Computed values

compound  functional  remark  out-of-plane height of Ru above the monolayer's outer atomic plane in the 0 charge state [Å]  Bader partial charge on the Ru atom, cell charge 0 [e]  overall spin moment when the charge is -1 [μB]  Ru–S bond length to the nearest neighbor (q = -1) [Å]  out-of-plane height of Ru above the monolayer's outer atomic plane in the -1 charge state [Å]  Bader partial charge on the Ru atom, cell charge -1 [e]
an adatom of Ru on free-standing monolayer 2H-WS2  HSE06  such sites, shapes and spins missed their lab check  1.23  0.32  1  2.19  1.13  0.17